Simulation summary

At the HSE06 ΔSCF on r²SCAN geometries level, an O atom (neighbours Ga at 1.77 Å (which has 4 O), Ga at 1.79 Å (4 O); 2.46 Å from the defect) at an O vacancy (charge 0; the missing O was bonded to 1 In, 2 Ga and 1 Zn; nearest metals Ga at 1.6 Å, In at 2.1 Å, Ga at 2.2 Å, Zn at 2.5 Å and Ga at 2.9 Å) in low-density a-InGaZnO₄ model with ρ = 4.75 g·cm⁻³ (remark: not checked against measurements; a learned potential made the glass) shows an O 1s BE shift vs. mean O BE of the defect-free film of -0.97 eV. At the rev-vdW-DF2 level, the adsorption system SiOC(CH₃)(CHC(CH₃)(O)) on ruthenium (0001) (remark: some starts fell apart, so it may be short-lived) shows a d_min(C–Ru), adsorbate C to surface Ru of 2.17 Å, a d_min(O–Ru), adsorbate O to surface Ru of 2.19 Å, a d_min(Si–Ru), adsorbate Si to surface Ru of 2.31 Å, a largest C-C bond length inside the adsorbate of 1.51 Å, a r_max(C–O), adsorbate-internal bonds of 1.44 Å and an intra-adsorbate O–Si bond length of 1.67 Å. According to transition-state theory on HSE06-D3(BJ)//r²SCAN+rVV10, MoO2Cl2 adsorbed on a full inhibitor layer of (diethylamino)trimethylsilane (bound by SiMe3(NEt2) + H* → SiC3H9* + C4H11N; 2.8 per nm²), less one molecule per cell, on amorphous SiO₂ surface bearing 4.1 OH groups per nm² (1.45 nm² cell, gas at 10 Pa) (remark: not checked against measurements; one patch of a glass that a learned potential made; the slab has a lower form; with estimated vibrations) has a log10 θ_eq of the intact molecule at 400 °C, neglecting reactions of -8.5. According to r²SCAN on HSE06 geometries, the oxygen-hydrogen pair (Oᵢ–Hᵢ) in Si (charge 0, spin 1/2, about Cs symmetry, nucleus: Si with 1 H at 1.72 Å and 3 Si at 2.32 Å, with the most spin) (remark: this charge is never the stable one; probably depends on the cell's size; the isotropic part lacks core polarization) has a Fermi-contact hyperfine coupling a for silicon-29 of -87.6 MHz and a ²⁹Si dipolar hyperfine coupling T (A∥ = a_iso + 2T) of -26.4 MHz.